Simulation summary

Formula & Symmetry & System & Functional & Remark & Result \\
\hline
W$_2$Ta$_3$Ni & Cm, no. 8 & - & DFT (PBEsol) & - & density of states within about 0.2 eV of the Fermi energy 0.815 states/eV per atom \\
Lu$_3$O & P6$_3$/mcm, no. 193 & - & TM & - & density of states within about 0.2 eV of the Fermi energy 0.905 states/eV per atom \\
Mg$_2$TiPb & P4/mmm, no. 123 & in the Mg$_2$TiHg lattice & WC & - & density of states within about 0.2 eV of the Fermi energy 0.613 states/eV per atom; Fermi velocity averaged over the Fermi surface 3.796 10⁵ m/s \\
Y$_6$CoBiSb & P$\bar{6}$, no. 174 & - & optB88-vdW & doubtful: the average over energy may be far from the value at the Fermi level itself, and can even change the other way & density of states within about 0.2 eV of the Fermi energy 1.299 states/eV per atom \\
LaYMgAl & P4mm & - & DFT-LDA & - & density of states within about 0.2 eV of the Fermi energy 0.886 states/eV per atom; Fermi velocity averaged over the Fermi surface 2.158 10⁵ m/s \\
MgLaNi$_2$As$_2$ & P$\bar{3}$m1, no. 164 & - & SCAN & - & density of states within about 0.2 eV of the Fermi energy 0.459 states/eV per atom \\
SrMgAg$_5$ & I$\bar{4}$m2, no. 119 & biaxially strained by -0.5% in the (001) plane & DFT (r2SCAN) & - & density of states within about 0.2 eV of the Fermi energy 0.370 states/eV per atom; elastic strain energy 0.416 meV per atom; mean in-plane stress σ$_∥$ (positive = tensile) -0.636 GPa \\
Mn$_5$Ir & P4/mmm, no. 123 & - & DFT-LDA & doubtful & density of states within about 0.2 eV of the Fermi energy 1.601 states/eV per atom; spin polarization near the Fermi level -5.61 %; maximum local spin moment 2.158 μ_B; magnetocrystalline anisotropy K per atom (K > 0 for an easy axis) -0.187 meV per atom; MCA energy density (+ easy axis, − easy plane) -2.553 MJ/m³; m$_L$ (most magnetic element) 0.015 μ_B \\
Na$_2$Hg$_2$GeSn & P$\bar{6}$m2, no. 187 & - & r2SCAN+SOC & - & density of states within about 0.2 eV of the Fermi energy 0.296 states/eV per atom \\
Ti$_2$TaVN$_2$ & P4mm, no. 99 & biaxially strained by -0.5% in the (100) plane & DFT (r2SCAN) & - & density of states within about 0.2 eV of the Fermi energy 0.465 states/eV per atom; elastic strain energy 0.803 meV per atom; mean in-plane stress σ$_∥$ (positive = tensile) -2.062 GPa \\
Hf$_2$VIn & P4/mmm, no. 123 & biaxially strained by +0.5% in the (001) plane & DFT-LDA & - & density of states within about 0.2 eV of the Fermi energy 1.110 states/eV per atom; Fermi velocity averaged over the Fermi surface 2.717 10⁵ m/s \\
Sc$_4$Te$_3$Se & Cmmm, no. 65 & - & DFT (r2SCAN) & - & density of states within about 0.2 eV of the Fermi energy 0.626 states/eV per atom \\
TiFe$_4$Ir & F$\bar{4}$3m, no. 216 & ε_[001] = +1.2%, uniaxial & DFT (PBEsol) & - & density of states within about 0.2 eV of the Fermi energy 1.210 states/eV per atom; spin polarization near the Fermi level -14.28 %; maximum local spin moment 1.706 μ_B; magnetocrystalline anisotropy K per atom (K > 0 for an easy axis) -0.027 meV per atom; MCA energy density (+ easy axis, − easy plane) -0.369 MJ/m³; m$_L$ (most magnetic element) 0.084 μ_B \\
Cd2SnSSe2 & P-3m1 & - & AM05 & - & density of states within about 0.2 eV of the Fermi energy 0.097 states/eV per atom \\
VRh$_7$ & P$\bar{6}$m2, no. 187 & in the VCo$_7$ lattice & PBEsol+SOC & - & density of states within about 0.2 eV of the Fermi energy 0.837 states/eV per atom \\
MoCl$_3$ & Pm$\bar{3}$m, no. 221 & - & PBEsol+SOC & doubtful: a missing or small moment may come from starting with too little spin, or none & density of states within about 0.2 eV of the Fermi energy 1.217 states/eV per atom \\
TiZn$_2$Al$_5$ & C2/m, no. 12 & - & hybrid DFT (HSE06) & - & density of states within about 0.2 eV of the Fermi energy 0.244 states/eV per atom \\
Ru$_2$Ir$_3$Co & Amm2, no. 38 & ε_[100] = -2%, uniaxial & DFT-LDA & - & density of states within about 0.2 eV of the Fermi energy 1.053 states/eV per atom; spin polarization near the Fermi level -0.96 %; maximum local spin moment 0.496 μ_B \\
Ir3Au & I4/mmm & - & rMS-RPBEl & - & density of states within about 0.2 eV of the Fermi energy 1.055 states/eV per atom \\
Zr$_3$PdNiCuAl$_3$ & P$\bar{6}$, no. 174 & biaxially strained by -0.75% in the (11$\bar{2}$0) plane & DFT (PBEsol) & - & density of states within about 0.2 eV of the Fermi energy 0.580 states/eV per atom; elastic strain energy 1.252 meV per atom; mean in-plane stress σ$_∥$ (positive = tensile) -1.703 GPa \\
BaSrCaLaTe$_4$ & P2/m, no. 10 & - & MS0 & - & density of states within about 0.2 eV of the Fermi energy 0.335 states/eV per atom \\
Ge$_3$Si$_4$C$_3$ & Cm, no. 8 & at a pressure of 12 GPa & PBEsol+D3(BJ) & doubtful: the k-mesh, or the interpolation on it, may be too coarse & density of states within about 0.2 eV of the Fermi energy 0.127 states/eV per atom \\
Rb & I4$_1$/amd, no. 141 & - & LDA (VWN) & - & density of states within about 0.2 eV of the Fermi energy 0.856 states/eV per atom; Fermi velocity averaged over the Fermi surface 6.509 10⁵ m/s \\
TaNi$_4$Al$_5$ & P4/mmm, no. 123 & biaxially strained by +1.5% in the (001) plane & DFT (r2SCAN) & - & density of states within about 0.2 eV of the Fermi energy 0.391 states/eV per atom; mean in-plane stress σ$_∥$ (positive = tensile) 3.531 GPa \\
FeB$_2$ & Pmmn, no. 59 & - & DFT-LDA & - & density of states within about 0.2 eV of the Fermi energy 0.291 states/eV per atom \\
TiSn$_3$Se$_8$ & - & two-dimensional structure & v2-sregTM & - & density of states within about 0.2 eV of the Fermi energy 0.113 states/eV per atom \\
Mn6SiGeC2 & I-42m & +1% biaxial strain in the (001) plane & r2SCAN+rVV10 & - & density of states within about 0.2 eV of the Fermi energy 0.431 states/eV per atom; spin polarization near the Fermi level -14.79 %; maximum local spin moment 3.120 μ_B; elastic strain energy 3.088 meV per atom; mean in-plane stress σ$_∥$ (positive = tensile) 4.177 GPa \\
Ni$_2$Ge & P6$_3$/mmc, no. 194 & - & PBEsol+SOC & - & density of states within about 0.2 eV of the Fermi energy 0.614 states/eV per atom \\
VSnTiS$_6$ & Cm, no. 8 & - & r2SCAN+D3(BJ) & doubtful & density of states within about 0.2 eV of the Fermi energy 0.244 states/eV per atom \\
Y$_4$Au$_3$Zn & P4/mmm, no. 123 & biaxially strained by -2% in the (001) plane & DFT (r2SCAN) & - & density of states within about 0.2 eV of the Fermi energy 0.573 states/eV per atom; mean in-plane stress σ$_∥$ (positive = tensile) -2.649 GPa \\
TiPtTe$_4$ & P2/m, no. 10 & - & r2SCAN+D3(BJ) & - & density of states within about 0.2 eV of the Fermi energy 0.516 states/eV per atom \\
SrCaAu$_2$Ga$_2$ & P$\bar{3}$m1, no. 164 & - & PBEsol+D3(BJ)+SOC & doubtful: the k-mesh, or the interpolation on it, may be too coarse & density of states within about 0.2 eV of the Fermi energy 0.572 states/eV per atom \\